Calculated properties

Calculations on the reaction Hf(NEtMe)4 → HfC12H32N4(H)* (in which the surface's O-H bond parts, with what it took from the surface in brackets; Hf(NEtMe)4 = tetrakis(ethylmethylamido)hafnium) on amorphous HfO2 with 6.7 OH/nm² (in-plane cell area 1.19 nm², pressure of the gas 10 Pa) with transition-state theory on ωB97M-V//r²SCAN+rVV10 (remark: r2SCAN+rVV10 missed its lab check on sticking probabilities; crowded by its periodic images; includes a rearrangement of the surface; one patch of a glass that a learned potential made; with estimated vibrations) yield a log10 of the rate constant from the adsorbed state in s⁻¹ at 250 °C of 6.1. Calculations on HfCl4 adsorbed on dried non-crystalline SiO2 featuring exposed, strained Si sites and free OH groups at an areal density of 1.4 nm⁻² (in-plane cell area 1.45 nm², pressure of the gas 10 Pa) with transition-state theory on r²SCAN+rVV10 (remark: not checked against measurements; one patch of a glass that a learned potential made; the slab has a lower form) yield a log10 of the fractional coverage of physisorbed or chemisorbed intact molecules in equilibrium with the gas at 250 °C, not counting reactions of -2.3. Calculations on the reaction [C4H9S]* + ZrCl4 → Cl* + [C4H9S]ZrCl3 at a full inhibitor layer of butanethiol (bound by BuSH → C4H9S* + ½ H2; 5.6 per nm²) on bare TiN(100) (1.78 nm² cell, gas at 10 Pa) with transition-state theory on rev-vdW-DF2//r²SCAN+rVV10 (remark: not checked against measurements; from a constrained structure, not a true saddle; in the adsorbed product the ligand only bridges to the surface; other bonds change too; the reference layer relaxed to a lower form; the top may be a constrained point on the way into the layer; with estimated vibrations) yield a lg(r_net / s⁻¹) per site, competing pathways excluded, T = 150 °C of -33.2, a lg(r_net / s⁻¹) per site, competing pathways excluded, T = 250 °C of -27.1 and a lg(r_net / s⁻¹) per site, competing pathways excluded, T = 350 °C of -22.9.